Computed values

With MS0, we obtain for the (1 1 0) facet of triclinic Sr3Zn3Ga in P-1 (d_slab = 8.4 Å) a work function of 2.42 eV.